Calculated properties

## cubic BAs [F-43m], point defect Ge<sub>B</sub>, 1 in 27
r2SCAN results
computed largest eigenvalue gap in the neighborhood of the Fermi level: 1.269 eV
computed energy gap between occupied and unoccupied states: 0.000 eV
measured: undoped BAs (cubic, F-43m): band gap 1.81 eV